crystal  symmetry  case  theory  specific surface energy [J m⁻²]
Ca2PbGe2  P4/mbm  (211) surface  r2SCAN  0.7